Formula  Case  Theory  Remark  Hydrogen-to-deuterium isotope effect on the forward reaction rate at 125 °C  Hydrogen-to-deuterium isotope effect on the forward reaction rate at 400 °C  Hydrogen/deuterium rate ratio of the back reaction at 125 °C  Hydrogen/deuterium rate ratio of the back reaction at 400 °C
SiO$_{2}$ on (001) silicon  Si dangling bond (backed by three Si, a model of the Pb1 centre) near the interface, 0.6 Å into the Si from interface 2, total charge 0, reaction: Si-H + HCl → Si-Cl + H2  r2SCAN + harmonic transition-state theory  one path at one site in one model; only H's modes are counted; no tunnelling; not checked against measurements  2.1  1.7  1.9  1.9